DFT results

According to r²SCAN, TiVN2 (P4/mmm, #123) (remark: doubtful: a missing or small moment may come from starting with too little spin, or none) has an energy of mixing from TiN and VN in the Fm-3m structure of 5.707 meV/atom.